{"compound": "TlTaO₃", "space_group": "Fd3̄m", "method": "r2SCAN", "D_calc [g/cm³]": 9.50, "energy relative to the most stable decomposition products [meV per atom]": -56, "atomisation energy per atom [eV/atom]": 6.19}